DFT results

| Compound | Symmetry | System | Method | Remark | Surface energy [J/m2] |
|---|---|---|---|---|---|
| (130)-oriented Sn2GaPt3Hf3 surface | Imm2, #44 | - | DFT-r2SCAN | - | 1.82 |
| (311)-oriented Pb26CsSe26Br surface | Fm-3m, #225 | - | DFT-r2SCAN | - | 0.35 |
| (310)-oriented GaIn3Sb4 surface | P-43m, #215 | - | r2SCAN+rVV10 | - | 0.72 |
| ZrFeGe2 | Pbam | (110) surface | DFT-r2SCAN | - | 1.44 |
| (102)-oriented chalcopyrite BeCN2 surface | - | - | DFT-r2SCAN | - | 2.01 |
| Bi2O2(SO4) | C2/c | (31-1) surface | DFT-r2SCAN | - | 0.47 |
| (10-17)-oriented GaInTe2 surface | R3m, #160 | - | DFT-r2SCAN | may be polar | 0.34 |
| (001)-oriented Ga2Ag2SeS3 surface | C2, #5 | - | DFT-r2SCAN | - | 0.42 |
| BiB2AsO6 | P1 | (11-1) surface | DFT-r2SCAN | - | 0.55 |
| Hf2ZrTi2Os5Ir5Al5 | C2 | (301) surface | DFT-r2SCAN | - | 2.84 |
| (0001)-oriented TaAlNi2O6 surface | R3, #146 | - | r2SCAN+U | may be polar | 1.17 |
| (111)-oriented PtGeAs surface | P213, #198 | - | DFT-r2SCAN | - | 0.91 |
| (100)-oriented Ga18In16EuGeAs36 surface | Pm, #6 | - | r2SCAN+rVV10 | - | 0.70 |
| platinum dioxide (PtO2) | Pa-3, #205 | (210)-oriented surface | DFT-r2SCAN | - | 1.85 |
| (001)-oriented Ta2Sc3S10 surface | P-1, #2 | - | r2SCAN+D4 | - | 0.12 |
| CsNO3 | Pnma | (201) surface | r2SCAN+rVV10 | - | 0.23 |
| V4Mo3Tc | Pmmm | (101) surface | DFT-r2SCAN | - | 2.92 |
| (011)-oriented Ag10LaBa surface | Pmmm, #47 | - | DFT-r2SCAN | - | 0.80 |
| (221)-oriented In2AgZr5 surface | Cmmm, #65 | - | DFT-r2SCAN | - | 1.46 |
| (20-1)-oriented WTa35N18 surface | Cm, #8 | - | DFT-PBEsol | - | 2.89 |
| Mg2TeS | Pna21 | (320) surface | r2SCAN+rVV10 | - | 0.55 |
| (201)-oriented SnInPdRhBa surface | P4/nmm, #129 | - | DFT-r2SCAN | - | 0.85 |
| (001)-oriented Zr23O4N28 surface | C2/m, #12 | - | DFT-r2SCAN | - | 1.29 |
| (21-30)-oriented Ga3BeTa2Zr3 surface | P63/mcm, #193 | - | DFT-PBEsol | - | 2.25 |
| (10-1)-oriented ReAgCa2O6 surface | P21/c, #14 | - | DFT-r2SCAN | - | 0.78 |
| (110)-oriented NaSn6Ge24MoTe32 surface | Cm, #8 | - | r2SCAN+rVV10 | - | 0.37 |
| (114)-oriented AlGa2Mn5 surface | I4/mmm, #139 | - | DFT-r2SCAN | - | 1.36 |
| (102)-oriented NiMgN surface | P42/mmc, #131 | - | DFT-r2SCAN | - | 1.34 |
| Tl6Si2O7 | P-3 | (10-10) surface | DFT-r2SCAN | - | 0.18 |
| LaWCoNiSi2 | P3m1 | (0001) surface, no spin | DFT-PBEsol | - | 1.65 |
| SF6 | P-3m1 | (11-20) surface | r2SCAN+rVV10 | - | 0.10 |
| (011)-oriented SnHf2 surface | Pnma, #62 | - | DFT-r2SCAN | - | 1.59 |